Calculated properties

With r²SCAN+rVV10 with HSE06 band edges, we obtain for a niobium dopant on a molybdenum site (NbMo) in orthorhombic molybdic oxide (remark: further charges may be stable) an emission width at 300 K (electron capture at charge 0) of 0.70 eV.